First-principles data

| Compound | Space group | Functional | Result |
|---|---|---|---|
| SrMgIn | C2/m | r2SCAN | plasma frequency 3.37 eV; rms Fermi velocity 4.96 ×10⁵ m/s; resistivity times mean free path 23.2 ×10⁻¹⁶ Ω m²; lowest plasma frequency 2.63 eV; highest plasma frequency 3.74 eV; resistivity times mean free path along best axis 19.2 ×10⁻¹⁶ Ω m² |
| Y3Pt12Zn | P4/mmm | r2SCAN | colour CIELAB (L*) 80; colour CIELAB (a*) -4; colour CIELAB (b*) -8; colour CIELAB (C*) 9 |
| VPt12Sn3 | P4/mmm | r2SCAN | states at the Fermi level per eV per atom of its element (V 3d) 0.62; states at the Fermi level per eV per atom of its element (Pt 5d) 0.43; states at the Fermi level per eV per atom of its element (Sn 5s) 0.004; states at the Fermi level per eV per atom of its element (Sn 5p) 0.085 |
| Sc2Zn3Al3 | Amm2 | r2SCAN | elastic constant (C44) 37.9 GPa; elastic constant (C55) 42.2 GPa; elastic constant (C66) 48.2 GPa |
| ZrTiBi4 | I422 | r2SCAN+rVV10 | mean Bader charge (Zr) 1.14 e; mean Bader charge (Ti) 1.03 e; mean Bader charge (Bi) -0.54 e |
| TlAgPSe3 | P21/c | r2SCAN+rVV10 | nearest neighbours (P–Se) 2.18 Å; nearest neighbours (Ag–Se) 2.61 Å; nearest neighbours (Tl–Se) 3.11 Å |
| Na3NbSe4 | P-43m | r2SCAN+rVV10 | mean Bader basin volume (Na) 11.2 Å³; mean Bader basin volume (Nb) 16.0 Å³; mean Bader basin volume (Se) 48.2 Å³ |
| Al2GeSe | I-42d | r2SCAN | field gradient Vzz (Al) -4.89 ×10²¹ V/m²; field gradient's asymmetry (Al) 0.47; quadrupole coupling size (Al) 17.3 MHz; highest NQR line (Al) 4.99 MHz; field gradient Vzz (Ge) -0.64 ×10²¹ V/m²; field gradient's asymmetry (Ge) 0.00 |
| Na2Li2CoTeO6 | C2 | r2SCAN+U | volume 10.5 Å³/atom |
| Na3Tl3MgI8 | R-3m | r2SCAN+rVV10 | energy above hull 36 meV/atom; cohesive energy 2.68 eV/atom; density 4.93 g/cm³; formation energy with spin-orbit coupling -1.048 eV/atom |
| Ag2NiMnO4 | P2/m | HSE06 | sizes of the largest moments within atomic spheres (Mn) 2.70 μB; sizes of the largest moments within atomic spheres (Ni) 1.68 μB |
| CH3O3PPb | R-3 | r2SCAN+rVV10 | electrons per atom (filled shells, C 2p) 3.6; band centre from the valence band top (filled shells, C 2p) -4.37 eV; electrons per atom (filled shells, P 3p) 1.2; band centre from the valence band top (filled shells, P 3p) -4.78 eV; electrons per atom (filled shells, O 2p) 5.0; band centre from the valence band top (filled shells, O 2p) -2.59 eV |